DFT results

According to HISS, a Ga DB (As_3 back-bonds) with added H near the Al<sub>2</sub>O<sub>3</sub>/In<sub>0.5</sub>Ga<sub>0.5</sub>As(110) interface (1.1 Å into the In0.5Ga0.5As from interface 1, the upper (110) face of In0.5Ga0.5As against Al2O3) (remark: one site in one model; shallow levels aren't counted; a lower structure may be missing) has a stable charge across the gap of In0.5Ga0.5As of 0.00 e.